* amorphous GeSe2, reaction Ge-Se + NH3 → Ge-NH2 + H-Se of one molecule with one Ge-Se bond, at one 2.4 Å bond picked as typical, with the attacked Ge bonded to 4 Se, and the leaving Se to 2 Ge at an angle of 101° to the bond: r2SCAN+rVV10 (remark: a learned potential made the glass) zero-point correction to the energy of the molecule beside the bond before it reacts (relative to the free gas and the empty glass) 0.11 eV, zero-point correction to the reaction energy (from the free gas and the empty glass) -0.04 eV
* a-SiC:H with 42 at.% H (modeled as Si40C44H60), reaction Si-H + HBr → Si-Br + H2 of one molecule with one Si-H bond, r(Si–H) = 1.49 Å, one bond selected for low ETS, attacked Si CN = 1 (H) + 3 (C), leaving H CN = 1 (Si): r2SCAN+rVV10 (remark: the glass is a bond-switching model) zero-point correction to the energy of the molecule beside the bond before it reacts (relative to the free gas and the empty glass) 0.04 eV, zero-point correction to the transition-state energy (relative to the free gas and the empty glass) 0.01 eV, zero-point correction to the reaction energy (from the free gas and the empty glass, with the by-product removed to the gas) -0.09 eV
* amorphous silicon oxycarbide with 9% C and no H (modelled as Si42C10O64), reaction Si-C + HBr → Si-Br + H-C of one molecule with one Si-C bond, at one 1.97 Å bond picked for a low product, with the attacked Si bonded to 3 O and 1 C, and the leaving C to 4 Si at angles of 100°, 110° and 111° to the bond: r2SCAN+rVV10 (remark: the glass is a bond-switching model) zero-point correction to the energy of the molecule beside the bond before it reacts (relative to the free gas and the empty glass) 0.04 eV, zero-point correction to the reaction energy (from the free gas and the empty glass) 0.17 eV